{"formula": "Th2AlAu3", "sg": "P-6m2, No. 187", "xc": "r²SCAN+rVV10", "DOS near E_F (about ±0.2 eV) [states/eV per atom]": 0.811}
{"formula": "PtPdBr8", "sg": "Imm2", "xc": "PW91", "DOS near E_F (about ±0.2 eV) [states/eV per atom]": 0.858}
{"formula": "MoNi3", "sg": "Pmmn", "case": "on the lattice of TaNi3", "xc": "LDA", "DOS near E_F (about ±0.2 eV) [states/eV per atom]": 0.858}
{"formula": "HfWCSi", "sg": "R3m", "case": "-3% biaxial strain in the (0001) plane", "xc": "LDA", "DOS near E_F (about ±0.2 eV) [states/eV per atom]": 0.615, "mean Fermi velocity ⟨v_F⟩ [10⁵ m/s]": 4.133}
{"formula": "RuNbO4", "sg": "Cmmm, No. 65", "xc": "PBE", "DOS near E_F (about ±0.2 eV) [states/eV per atom]": 0.570, "degree of spin polarisation around E_F [%]": -45.02, "maximum local spin moment [μB]": 0.802}
{"formula": "Ru2Co2CuAl3", "sg": "P2/m, No. 10", "xc": "PBE", "DOS near E_F (about ±0.2 eV) [states/eV per atom]": 0.958}
{"formula": "Cu3Au-type VPt3", "case": "keeping the FePt3 lattice", "experiment": "unstrained VPt3 (phase not stated): ordered moment 1 μB (for V, 1.7 K, atomically ordered)", "xc": "r2SCAN", "DOS near E_F (about ±0.2 eV) [states/eV per atom]": 0.899, "mean Fermi velocity ⟨v_F⟩ [10⁵ m/s]": 3.168, "degree of spin polarisation around E_F [%]": 61.43, "maximum local spin moment [μB]": 1.602}
{"formula": "BaNi2As2", "sg": "I4/mmm", "case": "on the lattice of BaMo2As2", "xc": "PBE", "DOS near E_F (about ±0.2 eV) [states/eV per atom]": 0.929}
{"formula": "AlSi2O6", "sg": "C222, No. 21", "case": "biaxially strained by -2% in the (001) plane", "xc": "PBE", "DOS near E_F (about ±0.2 eV) [states/eV per atom]": 0.676}
{"formula": "SrCaRu2O6", "sg": "Amm2, No. 38", "case": "under uniaxial strain of -2% in the [010] direction", "xc": "PBE", "DOS near E_F (about ±0.2 eV) [states/eV per atom]": 0.687}
{"formula": "CCr2", "sg": "P-3m1", "xc": "r2SCAN", "DOS near E_F (about ±0.2 eV) [states/eV per atom]": 0.720, "mean Fermi velocity ⟨v_F⟩ [10⁵ m/s]": 3.824}
{"formula": "WSeTe", "case": "2D sheet, ε = +6% along the shortest lattice translation, zero transverse strain", "xc": "PBE", "remark": "doubtful", "DOS near E_F (about ±0.2 eV) [states/eV per atom]": 0.130}